Simulation summary

r2SCAN ΔSCF on r2SCAN+rVV10 geometries gives a Zr atom (in C4H11N2Zr; bonded to 2 N and C, and to 2 O of the surface) of the adsorbed product of the step O-Zr(NMe2)3* → O-Zr(NMe2)(NMeCH2)* + HNMe2 (earlier: Zr(NMe2)4 binds at O-H and loses NMe2 as HNMe2) on hydroxylated monoclinic ZrO<sub>2</sub>(-111) surface (4.5 bridging OH/nm²) (coverage 0.75 × 10¹⁴ cm⁻²) (remark: its lab check passed, but had no case like this; its calibration, in a metal, may not carry over; the product may have lower forms; less sure for a transition metal in a compound) a Zr 3d5/2 BE (vs. E<sub>vac</sub> of the adsorbate-free surface, one-point calibration to experiment) of 185.01 eV.